Simulation summary

LAK on r2SCAN geometries gives an In atom (neighbours O at 2.05, 2.06, 2.06 and 2.11 Å; nearest metal Zn at 3.15 Å; 3.94 Å from the defect) at an O vacancy with one H 2.5 Å away (charge 0; as H on metal; the missing O was bonded to 1 In, 1 Ga and 1 Zn; the metals nearest to the vacant site are In at 2.0 Å, Zn at 2.2 Å, In at 2.6 Å, Ga at 3.1 Å and Zn at 3.1 Å) in low-density amorphous InGaZnO4 (5.24 g/cm³) (remark: a learned potential made the glass; this form is never the stable one in HSE06) a s contribution to the local spin moment in the PAW sphere of 0.001 electrons, a p spin population ρp inside the atom's PAW sphere of -0.001 electrons and a local d spin magnetization in the PAW sphere of 0.000 electrons.